- HfZr12Zn3 [P4/mmm], neutral C interstitial, 32-atom cell: r2SCAN largest host-atom relaxation distance 0.113 Å
- ordered MgRh2Sn0.5Ge0.5 [P4/mmm], neutral carbon interstitial, supercell of 32 atoms: r2SCAN largest host-atom relaxation distance 0.551 Å
- ordered ScAs0.5Sb0.5 [P63/mmc], neutral lithium interstitial, supercell of 32 atoms: r2SCAN largest host-atom relaxation distance 0.131 Å
- Ca2AgGa6Sn [P-4m2], neutral gallium self-interstitial, supercell of 30 atoms: PBEsol largest host-atom relaxation distance 1.270 Å
- C15 HfMo2, neutral hydrogen interstitial, supercell of 24 atoms: r2SCAN largest host-atom relaxation distance 0.057 Å
- Sc5AlN6 [P-3m1], neutral oxygen interstitial, supercell of 48 atoms: r2SCAN largest host-atom relaxation distance 0.412 Å
- Pt3Cu2Al10 [C2/m], neutral aluminum self-interstitial, supercell of 45 atoms: r2SCAN largest host-atom relaxation distance 0.200 Å
- ZrIrAs [Imm2], neutral arsenic self-interstitial, supercell of 24 atoms: r2SCAN largest host-atom relaxation distance 0.425 Å